DFT results

With DFT-PBE, we obtain for trigonal RhRu2(0001) (P-3m1, no. 164) (13.2 Å slab) a mean distance to the nearest neighbour of 2.647 Å, a distance between the film's outermost nuclei of 10.93 Å and a shortest distance between two atoms of 2.647 Å.
Calculations on the (001) surface of rock-salt ZrN (Fm-3m) (6.8 Å film) with DFT-PBEsol yield a mean distance to the nearest neighbour of 2.214 Å, a distance between the film's outermost nuclei of 4.704 Å and a shortest distance between two atoms of 2.146 Å.
Calculations on the (110) surface of BeFeCoSi (F-43m) (5.6 Å film) with DFT-PBEsol (remark: doubtful) yield a mean distance to the nearest neighbour of 2.273 Å, a distance between the film's outermost nuclei of 3.840 Å and a shortest distance between two atoms of 2.257 Å.
With DFT-PBEsol, we obtain for cubic SrBi3(1 1 1) (Pm-3m, no. 221) (8.6 Å slab) a mean distance to the nearest neighbour of 3.444 Å, a distance between the film's outermost nuclei of 5.572 Å and a shortest distance between two atoms of 3.437 Å.
With DFT-PBE, we obtain for a (1 1 0)-oriented surface of hafnon (hafnium silicate) (7.0 Å slab) a mean distance to the nearest neighbour of 1.731 Å, a distance between the film's outermost nuclei of 6.572 Å and a shortest distance between two atoms of 1.637 Å.
With DFT-PBEsol, we obtain for cubic iron(1 1 1) (Fm-3m, no. 225) (11.8 Å slab) (remark: doubtful) a mean distance to the nearest neighbour of 2.362 Å, a distance between the film's outermost nuclei of 9.695 Å and a shortest distance between two atoms of 2.340 Å.
With DFT-PBE, we obtain for rhombohedral ordered AlAs0.5Sb0.5(11-20) (R3m, no. 160) (10.6 Å slab) a mean distance to the nearest neighbour of 2.522 Å, a distance between the film's outermost nuclei of 9.313 Å and a shortest distance between two atoms of 2.446 Å.
With DFT-PBEsol, we obtain for monoclinic In2Ga3As4Sb(0 1 0) (Cm, no. 8) (8.4 Å slab) a mean distance to the nearest neighbour of 2.505 Å, a distance between the film's outermost nuclei of 7.043 Å and a shortest distance between two atoms of 2.436 Å.
With DFT (LDA), we obtain for trigonal cesium hexafluorozirconate(10-10) (P-3m1, no. 164) (16.1 Å slab) a mean distance to the nearest neighbour of 2.198 Å, a distance between the film's outermost nuclei of 14.02 Å and a shortest distance between two atoms of 1.965 Å.
With DFT-PBE, we obtain for hexagonal Nb2BP(11-20) (P63/mmc, no. 194) (5.0 Å slab) a mean distance to the nearest neighbour of 2.281 Å, a distance between the film's outermost nuclei of 3.526 Å and a shortest distance between two atoms of 2.169 Å.
With PBE+D3(BJ), we obtain for a two-dimensional structure of monoclinic WMo2S3Se3 (Cm, no. 8) (N = 2 layers) a mean distance to the nearest neighbour of 2.443 Å, a height between the outermost atoms of 9.704 Å and a mean spacing of the layers of 6.264 Å.
With DFT-PBE, we obtain for CrB-type YGe(1 0 0) (8.6 Å slab) a mean distance to the nearest neighbour of 2.798 Å, a distance between the film's outermost nuclei of 6.455 Å and a shortest distance between two atoms of 2.565 Å.
Calculations on orthorhombic Ag2Ti2SiGe(1 0 0) (Pmn21, no. 31) (3.8 Å slab) with DFT (r2SCAN) yield a mean distance to the nearest neighbour of 2.594 Å, a distance between the film's outermost nuclei of 3.116 Å and a shortest distance between two atoms of 2.551 Å.
Calculations on a sheet of Sb2Se2Te (R3m) (2 layers) with r2SCAN+D3(BJ) yield a mean distance to the nearest neighbour of 2.904 Å, a height between the outermost atoms of 16.84 Å and a mean spacing of the layers of 9.899 Å.
Calculations on tetragonal AgCuIn4(1 0 0) (I422, no. 97) (13.5 Å slab) with DFT-PBEsol yield a mean distance to the nearest neighbour of 2.735 Å, a distance between the film's outermost nuclei of 12.15 Å and a shortest distance between two atoms of 2.673 Å.
With PBE+D3(BJ), we obtain for a sheet of HfSTe (P3m1) (5 layers) a mean distance to the nearest neighbour of 2.648 Å, a height between the outermost atoms of 28.20 Å and a mean spacing of the layers of 6.243 Å.
With DFT (r2SCAN), we obtain for the (100) surface of TaWN2 (Imm2) (7.2 Å film) a mean distance to the nearest neighbour of 2.126 Å, a distance between the film's outermost nuclei of 5.681 Å and a shortest distance between two atoms of 2.059 Å.
With DFT-PBE, we obtain for the (001) surface of ScZn2 (I41/amd) (17.7 Å film) a mean distance to the nearest neighbour of 2.747 Å, a distance between the film's outermost nuclei of 15.47 Å and a shortest distance between two atoms of 2.652 Å.
Calculations on the (100) surface of WRuN (P4/nmm) (7.1 Å film) with DFT-PBE yield a mean distance to the nearest neighbour of 2.202 Å, a distance between the film's outermost nuclei of 5.726 Å and a shortest distance between two atoms of 2.023 Å.
Calculations on tetragonal molybdenum mononitride(1 1 0) (I4/mmm, no. 139) (8.0 Å slab) with DFT-PBE yield a mean distance to the nearest neighbour of 2.013 Å, a distance between the film's outermost nuclei of 6.238 Å and a shortest distance between two atoms of 1.969 Å.
Calculations on a (110) film of CoNiAl2 (about 10 Å thick, with Mn for the outermost Al) with DFT-PBE yield a mean distance to the nearest neighbour of 2.446 Å, a height between the outermost atoms of 8.260 Å and a distance from a replaced site to the nearest atom of the rest of the film of 2.477 Å.
With DFT-PBEsol, we obtain for the (001) surface of KAgSiO3 (C2/c) (7.5 Å film) a mean distance to the nearest neighbour of 1.871 Å, a distance between the film's outermost nuclei of 6.511 Å and a shortest distance between two atoms of 1.581 Å.
Calculations on a sheet of 3R-MoSe2 (R3m) (3 layers) with PBE+D3(BJ) yield a mean distance to the nearest neighbour of 2.527 Å, a height between the outermost atoms of 16.04 Å and a mean spacing of the layers of 6.348 Å.
Calculations on tetragonal WMoGe2Si2(1 1 0) (P4mm, no. 99) (7.0 Å slab) with DFT-PBE yield a mean distance to the nearest neighbour of 2.564 Å, a distance between the film's outermost nuclei of 5.107 Å and a shortest distance between two atoms of 2.503 Å.
With r2SCAN+D3(BJ), we obtain for a two-dimensional structure of monoclinic BiSb3Se3Te3 (Cm, no. 8) (layer count 1) a mean distance to the nearest neighbour of 2.884 Å, a height between the outermost atoms of 7.442 Å, a lattice constant a of 4.159 Å and a lattice constant b of 7.200 Å.
With DFT-PBEsol, we obtain for the (001) surface of Ti2NbN3 (I4/mmm) (6.4 Å film) a mean distance to the nearest neighbour of 2.075 Å, a distance between the film's outermost nuclei of 4.471 Å and a shortest distance between two atoms of 2.004 Å.
With DFT-PBE, we obtain for rock-salt barium selenide(1 1 0) (Fm-3m, no. 225) (18.9 Å slab) a mean distance to the nearest neighbour of 3.249 Å, a distance between the film's outermost nuclei of 16.36 Å and a shortest distance between two atoms of 3.181 Å.
With DFT-PBE, we obtain for ilmenite-type zinc metastannate(0001) (9.5 Å slab) a mean distance to the nearest neighbour of 1.999 Å, a distance between the film's outermost nuclei of 7.431 Å and a shortest distance between two atoms of 1.912 Å.
With rev-vdW-DF2, we obtain for a two-dimensional structure of trigonal WSeTe (P-3m1, no. 164) (layer count 1) a mean distance to the nearest neighbour of 2.614 Å, a height between the outermost atoms of 3.510 Å and a lattice constant a of 3.416 Å.
With DFT-PBEsol, we obtain for tetragonal CoAgAl2(1 1 0) (P4mm, no. 99) (9.0 Å slab) a mean distance to the nearest neighbour of 2.473 Å, a distance between the film's outermost nuclei of 7.073 Å and a shortest distance between two atoms of 2.351 Å.
Calculations on tetragonal lithium tetraselenophosphate(1 0 0) (I-42m, no. 121) (8.9 Å slab) with DFT-PBE yield a mean distance to the nearest neighbour of 2.324 Å, a distance between the film's outermost nuclei of 8.693 Å and a shortest distance between two atoms of 2.195 Å.
Calculations on orthorhombic TaWSi4(0 1 0) (Cmmm, no. 65) (16.0 Å slab) with DFT-PBEsol yield a mean distance to the nearest neighbour of 2.581 Å, a distance between the film's outermost nuclei of 14.37 Å and a shortest distance between two atoms of 2.534 Å.